DFT results

transition-state theory on rev-vdW-DF2//r²SCAN+rVV10 gives the reaction Co(C5H5)* + H2 → CoH* + CpH on amorphous SiO₂ carrying chemisorbed O-Co(C₅H₅)* (from CoCp2 + O-H*, CpH eliminated), 4.1 OH per nm² (1.45 nm² cell, gas at 10 Pa) (remark: not checked against measurements; one patch of a glass that a learned potential made; the precursor's own reaction is doubtful; the slab has a lower form) an Arrhenius activation energy for desorption of the gaseous product at 250 °C of 2.32 eV and a log10(k_des/s⁻¹) of the gaseous product at 250 °C of -3.8.
transition-state theory on ωB97M-V//r²SCAN+rVV10 gives the reaction N-H* + Ru(EtCp)2 → N-Ru(EtCp)* + EtCpH (Ru(EtCp)2 = bis(ethylcyclopentadienyl)ruthenium) at a full inhibitor layer of phenol (bound by phenol → C6H5O* + H*; 1.7 per nm²), less one molecule per cell, on a-Si₃N₄ with 4.3 NH₂/nm² and 4.3 NH/nm² (1.16 nm² cell, gas at 10 Pa) (remark: not checked against measurements; its edge-sharing tetrahedra may be unusually reactive; one patch of a glass that a learned potential made; the slab has a lower form; with estimated vibrations) an Arrhenius activation energy for desorption of the gaseous product at 250 °C of 1.12 eV and a log10(k_des/s⁻¹) of the gaseous product at 250 °C of 7.6.